DFT results

K2UOS3 [Immm], (001) surface by r²SCAN → ionization potential 4.7 eV